Computed values

Crystal; Space group; System; experimental value; Theory; Remark; Result
cubic SrSnO3; Pm-3m; at 16 GPa; -; WC; -; electron effective mass 0.22 m_e
cubic perovskite LiNbO₃; -; -; LiNbO3 (R3c): formation enthalpy = -1338 kJ/mol; LDA; doubtful: it includes the strain energy of another functional's geometry; formation energy -2.72 eV/atom
Ti₃WSi₈; Cm, no. 8; -; -; PBE; -; formation energy -0.40 eV/atom
AlBN₂; P3m1, no. 156; -; -; rev-vdW-DF2; doubtful: it includes the strain energy of another functional's geometry; formation energy -1.11 eV/atom